With HSE06 hybrid DFT, we obtain for RaPbSO6 (P312) a calculated smallest direct gap of 2.895 eV.